formula; symmetry; system; functional; remark; result; observed
GaAlTe2 (gallium aluminum telluride); P-6m2, hexagonal; -; SCAN+rVV10; -; electron effective mass m* 0.40 mₑ; -
ilmenite-type ZnTiO3; R-3; -; WC; -; atomic volume 10.3 Å3/atom; -
NbTi2SSe5; P3m1, trigonal; -; r2SCAN+rVV10; -; "theoretical density 5.261 g/cm³; mean nearest-neighbor separation 2.539 Å; a-axis lattice constant 3.505 Å; c 18.26 Å; average distance from the Nb site to its 6 nearest neighbors 2.604 Å"; -
Ga3BN3P; Cm, monoclinic; -; BEEF-vdW; -; atomic volume 12.3 Å3/atom; -
Cd2PbS3 (cadmium lead sulfide); P-3m1, trigonal; fixed Mg2PbS3 cell; HSE06 hybrid DFT; -; calculated bandgap energy 1.16 eV; -
Rb2NaCoH6; P-3m1; -; GGA-PBEsol; -; "single-crystal elastic constant C33 48.50 GPa; single-crystal elastic constant C44 4.72 GPa; Poisson's ratio (Hill) 0.225; longitudinal acoustic velocity (polycrystalline average) 3.160 km/s; transverse elastic wave velocity in the polycrystal 1.882 km/s; Debye temperature from elastic constants 244.4 K"; -
perovskite iron titanium trioxide; -; -; GGA-PBEsol; not the ground state; magnetic moment 0.80 μB/atom; -
Mn-Ru compound Mn5Ru; P-62m, hexagonal; -; DFT-LDA; -; density of states within about 0.2 eV of the Fermi energy 1.242 states/eV per atom; -
Ca3La6BC2Sn3; C2/m; -; MACE-MPA-0 (machine-learned potential); -; atomic volume 27.6 Å3/atom; -
Sr4PdAu3; Pmm2; +1.5% uniaxial strain along [001]; r2SCAN meta-GGA; -; atomic volume 29.2 Å3/atom; -
CsPbI3; Cmcm; +1.6% biaxial strain in the (001) plane, other dimensions held; HSE06 hybrid DFT; -; "calculated smallest valence-to-conduction band gap at the same k-point 3.139 eV; 50th-percentile optical transition energy 5.445 eV"; -
Co-Pd-Pt compound Co4Pd4Pt5; I4/m, tetragonal; -; PET-OMat-S (machine-learned potential); without LO-TO splitting; maximum zone-center phonon frequency (no LO-TO splitting) 215 cm-1; -
PtPdIr6Si4 (platinum palladium iridium silicide); Pm, monoclinic; -; r2SCAN meta-GGA; -; mean first-shell distance ⟨R⟩ for the Ir site 2.731 Å; -
CaAuSb (calcium gold antimonide); P6_3mc, hexagonal; under biaxial strain of +0.8% in the (10-10) plane; HSE06 hybrid DFT; -; calculated bandgap energy 0.00 eV; -
D022 niobium trialuminide; -; (110) plane strained biaxially by +2%, remaining dimensions unchanged; HSE06 hybrid DFT; -; calculated bandgap energy 0.00 eV; unstrained NbAl3 (tI8 (Al3Ti type), I4/mmm): band gap = 0 eV (a metal, no gap)
NbCoSe2 (niobium cobalt selenide); P-4m2, tetragonal; -; DFT-LDA; -; magnetic moment 0.00 μB/atom; -